Simulation summary

Calculations on Zn2SnAs3 in Cm (Cm order) with PBEsol yield a density of states within about 0.4 eV of the Fermi level of 0.366 states/eV per atom and an energy relative to the Cc order of 8.235 meV/atom.
With r2SCAN, we obtain for Al$_3$O in P6$_3$22 (fixed Sc$_3$O cell) a mean distance to the nearest neighbour of 2.316 Å and a mean distance from the Al site to its 2 nearest neighbours of 2.316 Å.